First-principles data

DFT (r2SCAN) run on hexagonal intermetallic CaYGa (P63/mmc, No. 194) finished: wavelength (dip in reflectance) = 450 nm, reflectance (dip in reflectance) = 43 %
DFT (r2SCAN) run on tetragonal intermetallic CaScIr (P4/nmm, No. 129) finished: wavelength (dip in reflectance) = 530 nm, reflectance (dip in reflectance) = 31 %
DFT (r2SCAN) run on cubic intermetallic LaAuInGa (F-43m, No. 216) finished: wavelength (dip in reflectance) = 420 nm, reflectance (dip in reflectance) = 48 %
DFT (r2SCAN) run on tetragonal ordered CoPdAs0.5P0.5 (P4mm, No. 99) finished: wavelength (dip in reflectance) = 460 nm, reflectance (dip in reflectance) = 42 %
DFT (r2SCAN) run on orthorhombic intermetallic ScAgGa (Imm2, No. 44) finished: wavelength (dip in reflectance) = 420 nm, reflectance (dip in reflectance) = 40 %
DFT (r2SCAN) run on orthorhombic intermetallic LaY2Mg3Pt3 (Amm2, No. 38) finished: wavelength (dip in reflectance) = 390 nm, reflectance (dip in reflectance) = 37 %
DFT (r2SCAN) run on monoclinic MgHfZr2N4 (magnesium hafnium zirconium nitride) (P2/m, No. 10) finished: wavelength (dip in reflectance) = 460 nm, reflectance (dip in reflectance) = 6 %
DFT (r2SCAN) run on orthorhombic intermetallic Sr2NiCu3 (Fmmm, No. 69) finished: wavelength (dip in reflectance) = 600 nm, reflectance (dip in reflectance) = 48 %